DFT results

## Ca2BeSiF2 in P63/mmc
r2SCAN meta-GGA results
rigidity modulus: 54 GPa
Young's modulus E: 130 GPa

## Sr2Ni2Cu in #164
r2SCAN meta-GGA results
rigidity modulus: 16 GPa
Young's modulus E: 42 GPa

## Ag2MgSiTe4 in #82
r2SCAN+rVV10 results
rigidity modulus: 14 GPa
Young's modulus E: 37 GPa

## PrSb3S6 in P21/m
r2SCAN+rVV10 results
rigidity modulus: 19 GPa
Young's modulus E: 48 GPa

## Ti3VSi4 in #6
r2SCAN meta-GGA results
rigidity modulus: 105 GPa
Young's modulus E: 259 GPa

## LiZn3 in #155
r2SCAN meta-GGA results
rigidity modulus: 45 GPa
Young's modulus E: 109 GPa

## CsAlS2 in #15
r2SCAN meta-GGA results
rigidity modulus: 9 GPa
Young's modulus E: 22 GPa

## PrNi2AlSi2 in #65
GGA-PBEsol results
rigidity modulus: 79 GPa
Young's modulus E: 199 GPa

## NH4In8(PH4)I10 in P-4
r2SCAN+rVV10 results
rigidity modulus: 6 GPa
Young's modulus E: 16 GPa

## SrAc2H4S2 in #139
r2SCAN meta-GGA results
rigidity modulus: 40 GPa
Young's modulus E: 98 GPa

## Ga7Ti2V7O32 in #1
r2SCAN meta-GGA results
rigidity modulus: 82 GPa
Young's modulus E: 211 GPa

## SrAgAl3 in #107
r2SCAN meta-GGA results
rigidity modulus: 38 GPa
Young's modulus E: 95 GPa

## AgZn2InS4 in #31
r2SCAN meta-GGA results
rigidity modulus: 24 GPa
Young's modulus E: 63 GPa

## Cs2LiCoH6 in #164
r2SCAN+rVV10 results
rigidity modulus: 13 GPa
Young's modulus E: 32 GPa

## LuSbPo3 in #62
r2SCAN+rVV10 results
rigidity modulus: 12 GPa
Young's modulus E: 30 GPa

## Gd5Sc3O12 in #24
r2SCAN meta-GGA results
rigidity modulus: 64 GPa
Young's modulus E: 169 GPa

## CoScTe in #216
r2SCAN meta-GGA results
rigidity modulus: 74 GPa
Young's modulus E: 184 GPa

## MnCrVO6 in #102
r2SCAN+U results
rigidity modulus: 111 GPa
Young's modulus E: 289 GPa

## BaGe2O5 in #64
r2SCAN meta-GGA results
rigidity modulus: 63 GPa
Young's modulus E: 159 GPa

## NiCuBe2 in Fm-3m
r2SCAN meta-GGA results
rigidity modulus: 84 GPa
Young's modulus E: 217 GPa

## Zr6MoCl12 in #148
r2SCAN meta-GGA results
rigidity modulus: 14 GPa
Young's modulus E: 34 GPa

## ZnBe2Se3 in #44
r2SCAN+rVV10 results
rigidity modulus: 46 GPa
Young's modulus E: 114 GPa

## Po3Se4 in #2
r2SCAN+rVV10 results
rigidity modulus: 16 GPa
Young's modulus E: 41 GPa

## LiBa2UO4N in #67
r2SCAN meta-GGA results
rigidity modulus: 32 GPa
Young's modulus E: 85 GPa

## V2IrC in #166
r2SCAN meta-GGA results
rigidity modulus: 143 GPa
Young's modulus E: 368 GPa

## FeSbO3 in #36
r2SCAN+U results
rigidity modulus: 40 GPa
Young's modulus E: 102 GPa

## Sr4V3O10 in #139
r2SCAN meta-GGA results
rigidity modulus: 97 GPa
Young's modulus E: 244 GPa

## Tc5BeSi2 in #140
r2SCAN meta-GGA results
rigidity modulus: 120 GPa
Young's modulus E: 314 GPa

## GaAlN2 in #33
r2SCAN+rVV10 results
rigidity modulus: 122 GPa
Young's modulus E: 306 GPa

## Sc2PtB3C3Bi in #146
r2SCAN meta-GGA results
rigidity modulus: 63 GPa
Young's modulus E: 160 GPa

## K2LiCoH6 in #225
r2SCAN+rVV10 results
rigidity modulus: 21 GPa
Young's modulus E: 52 GPa

## SiO2 in P42/n
r2SCAN meta-GGA results
rigidity modulus: 90 GPa
Young's modulus E: 219 GPa
lab value: SiO2 (amorphous, fused silica): shear modulus 32 GPa; SiO2 (amorphous, vitreous silica): Young's modulus 72 GPa